First-principles data

| Formula | Space group | Case | Theory | Remark | Result |
|---|---|---|---|---|---|
| MoSe4Ti | - | freestanding sheet | v2-sregTM | - | work function 5.8 eV |
| Br2Ce2Ge | P-3m1 | - | r²SCAN+D3(BJ) | doubtful: the cell isn't fully relaxed | net moment 0.4 μB/atom |